Simulation summary

Q: What does mTASK give for InSiO3 (P-31m)?
A: The conduction-band effective mass is 0.39 m_0.

Task: estimate the HSE result for Ni3RuLa4 (Pmm2, no. 25) (remark: doubtful: it relaxed to a cell whose proportions differ from the given one's by over 8%).
Answer: computed electronic band gap 0.00 eV

Q: What does HSE give for Cd2BeSeTe2 (Imm2, no. 44)?
A: The E_f is -0.57 eV/atom.

Task: estimate the r²SCAN result for Co2Ru10Mo3Ta (I4/mmm, no. 139).
Answer: DOS near EF (about ±0.4 eV) 0.957 states/eV per atom

Q: What does r²SCAN give for In2YbO4 (C2/m, no. 12)?
A: The unit-cell edge length a is 6.243 Å, the b-axis lattice constant is 3.606 Å, the lattice parameter c is 9.226 Å, the crystal density is 7.659 g cm⁻³, the mean nearest-neighbour distance is 2.085 Å and the lattice angle β of the conventional cell is 103.0 degrees.

Q: What does DFT-LDA give for SnGe3Se4 (I4/mmm) (remark: doubtful: it includes the strain energy of another functional's geometry)?
A: The E_f is -0.30 eV/atom.

Q: What does HSE06+D3 give for CIF3 (Cmc21, no. 36)?
A: The computed Eg (direct) is 4.711 eV.

Q: What does HSE give for ZnSnPb2Te4 (Pm, no. 6)?
A: The crystal density is 5.948 g cm⁻³, the mean nearest-neighbour distance is 2.837 Å, the unit-cell edge length a is 6.655 Å, the b-axis lattice constant is 4.328 Å, the lattice parameter c is 11.19 Å and the lattice angle β of the conventional cell is 106.2 degrees.